DFT results

compound & symmetry & functional & intraband plasma frequency [eV] \\
\hline
Ca3FeSb & Pm-3m & r²SCAN, from the optical spectrum & 3.31 \\
NiPd2ZnAl2 & Pmc21 & r²SCAN, from the optical spectrum & 5.88 \\